Computed values

Calculations on the dissociation of Al(CH₃)₂Cl* into Al(CH₃)₂* and Cl* on the Al-terminated Al₃Ta(110) surface precovered with 17.2 Al atoms/nm² (cell cross-section 1.4 nm^2) with RPBE//rev-vdW-DF2 (remark: the clean surface was searched harder than the layer; the clean surface's value is doubtful) yield a difference in gas-referenced transition-state energy between the covered and clean surfaces (covered − clean) of 0.19 eV.
With r²SCAN molecular dynamics, we obtain for one impact of a neutral 25 eV H atom on bare α-SiO₂ (quartz) (0001), siloxane-closed (incident along the normal, aimed at a point 0.1 Å from the highest Si atom, on a line that passes 1.57 Å from O at the top and 1.51 Å from O 0.1 Å below the top, slab at 0 K, depths below the host's highest atom, negative above it) (remark: the pseudopotentials make the closest collision's repulsion too low; one trajectory, not a mean) a ΔPE at 0.1 fs of -0.02 eV, a ΔPE at 1 fs of 0.09 eV, a ΔPE at 2 fs of 0.71 eV, a ΔPE at 2.9 fs of 4.17 eV, a ΔPE at 4.1 fs of 23.68 eV and a ΔPE at 4.6 fs of 12.91 eV.
Calculations on the (V_Zn + Ag_Zn) complex in ZnO (zinc monoxide) (charge -2, spin 1/2, about Cs symmetry, nucleus: Zn with 4 O at 1.89 to 2.00 Å, 2.96 Å from the atom with the most spin, mean of 2 alike) with DD-PBE0 on HSE06 geometries yield a C_Q(⁶⁷Zn) of -16.3 MHz and a spin-up minus spin-down electron count in the atom's Voronoi cell of 0.003 electrons.
Calculations on Ta_3 cluster on uncovered β-Si₃N₄(0001) (minimum-energy configuration found, non-reacted with the surface) with rev-vdW-DF2 (remark: the same calculation in r2SCAN+rVV10 missed its lab check; an atom lies within the surface; the intact adatom is only metastable; rests on an intact structure that is metastable against reacting with the surface; the surface is metastable, as it has a lower form) yield an E_detach (one atom to an isolated adatom) of -0.59 eV.
Calculations on the (Lu_Hf + F_O) complex in monoclinic hafnium(IV) oxide in P2₁/c (charge -1, spin 1/2, on the O site with 3 Hf at a mean 2.08 Å, about C1 symmetry, nucleus: F with 2 Hf at 2.16 to 2.22 Å, 1 Lu at 2.23 Å and 1 O at 2.48 Å, part of the defect, 2.16 Å from the atom with the most spin) with hybrid DFT (HSE06) yield a spin-up minus spin-down electron count in the atom's Voronoi cell of 0.010 electrons and a PAW-sphere p spin population of the atom of 0.001 electrons.
With r²SCAN on HSE06 geometries, we obtain for Hf on Ge's site next to N on O's site in alpha-quartz GeO2 in P3121 (charge +1, spin 1, about C1 symmetry, nucleus: Hf with 4 O at 1.90 to 2.27 Å and 1 N at 2.35 Å, part of the defect, 2.35 Å from the atom with the most spin) (remark: the isotropic part lacks core polarization) an isotropic hyperfine coupling constant of ¹⁷⁷Hf of -17.4 MHz and a dipolar ¹⁷⁷Hf hyperfine coupling constant T (A∥ = a_iso + 2T) of -0.44 MHz.
With harmonic transition-state theory on r²SCAN+rVV10//rev-vdW-DF2, we obtain for the Ru(acac)3* → Ru(acac)2* + acac* step on ruthenium (0001) bearing 5.0 adsorbed CH₃ per nm² (1.59 nm² cell, acac: acetylacetonate) (remark: the same calculation in rev-vdW-DF2 missed its lab check on clean surfaces' barriers; the barrier may be too high, as the path starts above the reactants' lowest state; a lower path may have been missed; may be too fast, as any rise to the separated fragments isn't counted) a log10(k_f/s⁻¹) at 200 °C of -7.6, a log10(k_f/s⁻¹) at 300 °C of -3.6, a log10(k_f/s⁻¹) at 400 °C of -0.8 and a log10 γ (reaction probability per gas-phase collision with the surface, no blocking by the layer, 300 °C) of -13.0.
With LAK on r²SCAN geometries, we obtain for an O atom (bonded to 2 Ga and 2 Zn at 1.81 to 2.48 Å) in a-Ga-Zn-O (cation ratio Ga:Zn = 1:1) (pristine, quenched model 7) (remark: such values missed their lab check; a learned potential made the glass) a ¹⁷O QCC (C_Q) of 4.15 MHz.
With LAK with a full core hole on r²SCAN geometries, we obtain for an O atom (neighbours Ga at 1.87 Å (which has 4 O), Ga at 1.89 Å (5 O), Ga at 2.14 Å (6 O)) in a-In–Ga–Zn–O with cation ratio In:Ga:Zn = 1:4:1 (defect-free quenched configuration #6, spectral broadening 1 eV, measured ZnO peak used as the energy calibration standard) (remark: such values missed their lab check; a learned potential made the glass) an E_onset (O K-edge, σ = 0.25 Mb) of 531.81 eV, an intensity-weighted mean energy of the O K-edge absorption (528–548 eV) of 538.60 eV, an energy of the 1st of 3 peaks in the oxygen K-edge X-ray absorption spectrum of 533.7 eV, an O K-edge XAS peak position (peak 2 of 3) of 539.3 eV and an O K-edge XANES peak position (peak 3 of 3) of 546.6 eV.
With rev-vdW-DF2, we obtain for an ordered monolayer of the sulfonic acid C4H10O3S (R-SO3H → RSO3* + ½ H2, R = butyl) on clean Ir(111) (areal density 4.49 nm⁻², 2-molecule supercell) (remark: not checked against measurements) a bare-surface work function Φ_0 of 5.79 eV.
With r²SCAN+rVV10, we obtain for a Cl atom (bonded to Pt of the surface) of reacted SiMe3Cl (split into C3H9Si (on O) and Cl (on Pt)) on (111) surface of platinum with 25% of its fcc hollows occupied by oxygen in a 2×2 superstructure (coverage 0.94 × 10¹⁴ cm⁻²) (remark: other products may be lower) a Cl(adsorbate)-Pt(surface) bond distance of 2.31 Å and a height relative to the topmost heavy atom of the surface before adsorption of 1.1 Å.
With r²SCAN+rVV10, we obtain for a single Zn adatom on Si(111), with one F on each top Si atom (remark: this method missed its lab check on barriers; an idealized termination) an E_d (hopping, easiest direction) of 0.014 eV.
Calculations on interstitial hydrogen in amorphous indium gallium tin oxide (In:Ga:Sn = 4:1:1) (155-atom cell, configuration 4, Fermi energy at the conduction band edge, ½H₂ reference) with DD-PBE0 (remark: a learned potential made the glass; the activation energy is too high, to judge by measurements on In-Ga-Zn oxides) yield a sum of the lowest formation energy and the long-range migration barrier, charge +1 of 0.29 eV.
With r²SCAN ΔSCF, we obtain for an O atom (neighbours In at 2.04 Å (which has 4 O), In at 2.07 Å (5 O), In at 2.13 Å (5 O); 2.83 Å from the defect) at an O vacancy (charge +2; the missing O was bonded to 3 In; nearest metals In at 2.3 Å, In at 2.4 Å, In at 3.3 Å, In at 3.4 Å and In at 4.0 Å) in amorphous In2O3 (remark: not checked against measurements; a learned potential made the glass; includes a lasting rearrangement of the glass; without the cell's charged background, about 0.2 eV higher per unit of positive charge) an O 1s core-level binding energy shift relative to the O average in the defect-free film of 0.57 eV.
With DFT (r2SCAN), we obtain for interstitial He diffusion in CoSi₂ (cobalt disilicide) in Fm-3m (migration through the Co site with He kicking out its occupant, at the energy maximum of the 3D diffusion pathway, He adjacent to 8 Si and 6 Co, off-lattice host Co) a Bader charge on He of -0.12 e and a QTAIM atomic basin volume of He of 4.2 Å^3.
Calculations on polar orthorhombic (Pca21) ZrO2 with Al on 12.5% of the cation sites and compensating vacancies on 3.12% of the O sites ((001) film at -2% biaxial strain, one quasi-random Zr28Al4O62 cell) with r²SCAN+rVV10 (remark: not checked against measurements; the polar phase is strongly distorted) yield a unit-cell parameter a of 5.138 Å, a b lattice parameter of 4.926 Å and a c-axis lattice constant of 5.125 Å.